hexagonal BaSnTeO6 [P-6c2, hexagonal], on the lattice of BaGeTeO6 by r2SCAN (remark: without LO-TO splitting) -> highest-frequency Γ mode without LO–TO splitting 759 1/cm
rhombohedral Cs3K3TeS2Se3 [R3, rhombohedral] by PET-MAD-S 1.6 (machine-learned potential) -> volume per atom 40.1 Å3/atom
tetragonal YZrBi [I4/mmm, tetragonal] by PBEsol -> lowest zone-centre optic mode frequency (negative when imaginary) 62.86 1/cm
tetragonal ScZrN2 [P4/mmm, tetragonal] by r2SCAN (remark: without LO-TO splitting) -> highest-frequency Γ mode without LO–TO splitting 501 1/cm
monoclinic SrGaTaO5 [C2/c, monoclinic] by SevenNet-l3i5 (machine-learned potential) -> bulk elastic modulus 109 GPa
rhombohedral HgInPTe [R3m, rhombohedral], -1.5% biaxial strain in the (10-10) plane by HSE12s (remark: doubtful) -> computed Eg 0.20 eV
rock-salt hafnium nitride [Fm-3m, cubic], +1.6% uniaxial strain along [111], other dimensions held by r2SCAN -> phonon-limited basal-plane resistivity at 300 K 17.31 uOhm cm, c-axis resistivity due to electron-phonon scattering at 300 K 16.81 uOhm cm, EPC constant λ 1.007, electronic mean free path at T = 300 K 4.021 nm; vs experiment: unstrained HfN (Fm-3m): resistivity 32 μΩ cm (300 K); unstrained HfN (rock-salt, Fm-3m): resistivity 33 μΩ cm (bulk, approximate)
BaSrZn2Ge2 [P-3m1] by r2SCAN (remark: doubtful) -> c-axis Drude plasma frequency 0.932 eV, bulk resistivity × MFP, c direction 173.0 10⁻¹⁶ Ω m²
tetragonal Ag4NiAu [P4/mmm, tetragonal] by HISS -> lowest zone-centre optic mode frequency (negative when imaginary) 53.11 1/cm
tetragonal LaCuAl2Ga [I4mm, tetragonal] by HSE06 -> formation energy -0.61 eV atom⁻¹
monoclinic PtSeTe [P21/m, monoclinic] by r2SCAN-L -> electronic DOS in a window of about ±0.4 eV centered on the Fermi energy 0.349 states/eV per atom
cubic TiNbCr4 [F-43m, cubic] by r2SCAN -> crystallographic density Dx 7.154 g/cm^3, mean NN distance 2.567 Å, lattice parameter along the a axis 6.867 Å, mean distance between the niobium site and the 16 closest atoms 2.879 Å
Hg3AsClI2 [Pm] by SCAN+rVV10 -> hole conductivity effective mass (directional harmonic mean) 0.096 m_e
α-TeO2 [P41212], -3% biaxial strain in the (110) plane by r2SCAN -> lattice parameter along the a axis 4.778 Å, c-axis lattice parameter 7.472 Å, crystallographic density Dx 6.217 g/cm^3, mean NN distance 1.890 Å, minimum first-shell distance around O 1.889 Å, longest O bond length in the first coordination shell 2.129 Å; vs experiment: unstrained TeO2 (paratellurite, P41212): density 5.9 g/cm³ (single crystal, 293 K); unstrained TeO2 (paratellurite, tetragonal, P41212): a = 4.81, c = 7.613 Å
orthorhombic MgScInSi [Pmmm, orthorhombic] by HSE06 -> electronic DOS in a window of about ±0.2 eV centered on the Fermi energy 0.375 states/eV per atom, average band velocity magnitude at EF 6.931 10⁵ m/s, Voigt–Reuss–Hill shear modulus 34.26 GPa, Young's modulus E in the Hill approximation 88.29 GPa, νH 0.288, longitudinal acoustic velocity (polycrystalline average) 5.056 km s⁻¹
Sn5S2Se2Te [R3m] by LDA -> formation energy -0.38 eV atom⁻¹
H6O2ICl [R3m] by sX-LDA -> electron effective mass 0.35 m_e
rhombohedral LiCa2AgBr6 [R3, rhombohedral] by PET-OMat-S (machine-learned potential) (remark: without LO-TO splitting) -> highest-frequency Γ mode without LO–TO splitting 215 1/cm
orthorhombic Mo2AsP [Imm2, orthorhombic] by SevenNet-0 (machine-learned potential) -> bulk elastic modulus 165 GPa
Cs2MoOBr5 [I4mm], +3% biaxial strain in the (001) plane by PBEsol -> largest single-site spin moment (m_max) 0.438 μ_B, E_strained − E_unstrained 2.410 meV atom⁻¹, ⟨σ∥⟩ (tension positive) 0.360 GPa
beta-cristobalite SiO2 [I-42d], +3% uniaxial strain along [100], other dimensions held by non-SCC DFTB (tight binding) -> E_strained − E_unstrained 3.498 meV atom⁻¹, applied uniaxial stress (σ > 0 for tension) 2.691 GPa
tetragonal Pb2SSe [I41/amd, tetragonal] by PBEsol -> volume per atom 27.1 Å3/atom
B1 titanium carbide, +1.5% uniaxial strain along [001], other dimensions held by r2SCAN -> mean NN distance 2.164 Å, minimum first-shell distance around C 2.164 Å, longest C bond length in the first coordination shell 2.196 Å
orthorhombic cobalt monosilicide (CoSi) [Immm, orthorhombic], +2.25% shear strain between [010] and [001] by GFN1-xTB (tight binding) -> E_strained − E_unstrained 2.497 meV atom⁻¹, shear component of the stress tensor 2.836 GPa
Ga4P3Sb [P-43m] by r2SCAN -> volume per atom 22.2 Å3/atom
orthorhombic Ir2AgZn3 [Cmmm, orthorhombic] by r2SCAN -> formation energy -0.18 eV atom⁻¹
tetragonal CsK2Br3 [I4/mmm, tetragonal] by rev-vdW-DF2 -> formation energy -1.98 eV atom⁻¹
trigonal PbMgSnS3 [P3m1, trigonal] by MACE-MPA-0 (machine-learned potential) -> volume per atom 23.4 Å3/atom
hexagonal MnCoGe [P63/mmc], +1.5% uniaxial strain along [11-20] by r2SCAN -> lowest zone-centre optic mode frequency (negative when imaginary) -72.58 1/cm
CsRbCa2P2 [P4mm] by PBEsol -> Debye temperature ΘD from the average sound velocity 205.4 K
spinel zinc gallate, +3% uniaxial strain along [110], other dimensions held by BEEF-vdW -> E_strained − E_unstrained 7.924 meV atom⁻¹, applied uniaxial stress (σ > 0 for tension) 7.921 GPa
hexagonal Sc2SeS [P63/mmc, hexagonal] by r2SCAN-L -> volume per atom 18.9 Å3/atom